* monoclinic ZrTa<sub>2</sub>C<sub>3</sub> (space group C2/m): GGA-PBE mean density of states in a window of roughly ±0.4 eV centred on E<sub>F</sub> 0.283 states/eV per atom